Within HSE06, the Hf-Pb compound Hf2Pb [No. 140] is found to have a volume of 23.1 Å³ per atom.

silver cadmium bismuth oxide (Ag3Cd2BiO6) [No. 12] ((010)-plane biaxial strain: -3%, cell clamped out of plane) was studied in mBEEF, where its calculated band gap equals 0.00 eV.